Calculated properties

crystal, space group, system, functional, result, measured
K2AuBi, Cmcm, -, r2SCAN meta-GGA, density 5.66 g/cm³; energy above competing phases -40 meV/atom; cohesive energy 2.38 eV/atom, -
BiInTe3, P3m1, -, rev-vdW-DF2, density 6.42 g/cm³, -
FeV2O6, P42/mnm, -, r2SCAN meta-GGA, density 4.76 g/cm³; cohesive energy 5.71 eV/atom; states at Fermi level 0.413 per eV per atom, -
Ta3B8, P6/mmm, -, r2SCAN meta-GGA, density 9.92 g/cm³; cohesive energy 7.26 eV/atom; states at Fermi level 0.23 per eV per atom, -
rock-salt LiCl, Fm-3m, -, r2SCAN meta-GGA, density 2.10 g/cm³; energy above competing phases -2023 meV/atom, density 2.07 g/cm³ (rock-salt)
Zn2GaPN4, I-4, -, r2SCAN meta-GGA, density 5.63 g/cm³; cohesive energy 4.14 eV/atom, -
Fe2O3, Cmc21, -, r2SCAN+U, density 3.34 g/cm³; energy above competing phases 145 meV/atom, "Fe2O3 (α, R-3c): density 5.24 g/cm³ (mineral)"
LuBi2O4Br, P4/mmm, -, vdW-DF-cx, density 9.11 g/cm³; energy above competing phases -47 meV/atom, -
CoPd4P, Cmcm, -, r2SCAN meta-GGA, density 10.03 g/cm³; cohesive energy 4.29 eV/atom; states at Fermi level 0.439 per eV per atom, -
NdNi2Si2, I4/mmm, -, DFT (PBE), density 6.66 g/cm³; states at Fermi level 0.66 per eV per atom, -
V3GaH2, Ama2, -, r2SCAN meta-GGA, density 6.33 g/cm³; energy above competing phases -28 meV/atom; cohesive energy 3.89 eV/atom; states at Fermi level 0.26 per eV per atom, -
CrWN2, Amm2, -, r2SCAN meta-GGA, density 10.77 g/cm³; energy above competing phases 40 meV/atom; cohesive energy 5.88 eV/atom; states at Fermi level 0.02 per eV per atom, -
I3Br, Pmm2, no spin, r2SCAN+rVV10, density 4.13 g/cm³; cohesive energy 1.41 eV/atom, -
Na2MgH4, Cmce, -, r2SCAN meta-GGA, density 1.45 g/cm³; energy above competing phases 9 meV/atom; cohesive energy 2.17 eV/atom, -
PtSnS, Pca21, -, r2SCAN meta-GGA, density 9.82 g/cm³; energy above competing phases -106 meV/atom; cohesive energy 4.63 eV/atom, PtSnS (orthorhombic): density 10.06 g/cm³ (X-ray density)
cubic Rb3Bi, -, -, r2SCAN+rVV10, density 4.40 g/cm³; energy above competing phases -100 meV/atom; cohesive energy 1.74 eV/atom, "density 4.27 g/cm³ (cubic, X-ray density)"
NiMn(CN)4, Immm, -, r2SCAN meta-GGA, density 2.32 g/cm³; energy above competing phases 249 meV/atom; cohesive energy 5.63 eV/atom, -
AlCrF6, Fm-3m, -, DFT (PBE), density 3.06 g/cm³; energy above competing phases 21 meV/atom; cohesive energy 4.88 eV/atom, -
Cs2FeF6, I4/mmm, -, HSE06 hybrid DFT, density 3.83 g/cm³, -
AcPdBi, F-43m, -, r2SCAN+rVV10, density 10.17 g/cm³; energy above competing phases 7 meV/atom; cohesive energy 4.64 eV/atom, -
Lu3SbF12, P3m1, -, r2SCAN meta-GGA, density 6.41 g/cm³; energy above competing phases 94 meV/atom; cohesive energy 5.45 eV/atom, -
LiSbSe2, C2/c, -, r2SCAN+rVV10, density 5.05 g/cm³; energy above competing phases -3 meV/atom; cohesive energy 3.17 eV/atom; states at Fermi level 0.02 per eV per atom, -
linzhiite (FeSi2), -, -, r2SCAN meta-GGA, density 5.06 g/cm³; energy above competing phases 71 meV/atom; cohesive energy 4.88 eV/atom; states at Fermi level 0.30 per eV per atom, density 4.75 g/cm³ (tetragonal)
cubic Th3P4-type Ti3N4, -, -, DFT (PBE), density 5.16 g/cm³; energy above competing phases 241 meV/atom; cohesive energy 6.51 eV/atom, -
cubic perovskite KUO3, -, -, r2SCAN+U, density 6.75 g/cm³; energy above competing phases -66 meV/atom, -
Sc2CBr2, P-3m1, -, r2SCAN+rVV10, density 4.37 g/cm³; energy above competing phases -56 meV/atom; cohesive energy 5.35 eV/atom, -
ZnMn3O4, P-1, -, r2SCAN+U, density 4.51 g/cm³; energy above competing phases 46 meV/atom, -
B-phase VO2, -, -, r2SCAN meta-GGA, density 4.07 g/cm³; energy above competing phases -17 meV/atom; cohesive energy 6.09 eV/atom; states at Fermi level 0.29 per eV per atom, density 4.05 g/cm³ (VO2(B)); VO2 (P21/c): cohesive energy 5.96 eV per atom (heats of formation)
NaAlC, P63/mmc, -, r2SCAN meta-GGA, density 2.27 g/cm³; cohesive energy 3.97 eV/atom, -
Mo2ReC2, I4/mmm, -, DFT (PBE), density 11.77 g/cm³; energy above competing phases 156 meV/atom; cohesive energy 7.18 eV/atom; states at Fermi level 0.33 per eV per atom, -
ZrCu2Zn3P4, P2/m, -, r2SCAN meta-GGA, density 5.34 g/cm³; energy above competing phases 51 meV/atom; cohesive energy 3.62 eV/atom; states at Fermi level 0.07 per eV per atom, -
cubic RbNiF3, Pm-3m, -, r2SCAN+U, density 4.92 g/cm³; energy above competing phases -18 meV/atom, "RbNiF3 (6H, P63/mmc): density 4.742 g/cm³ (single crystal, X-ray density, X-ray diffraction)"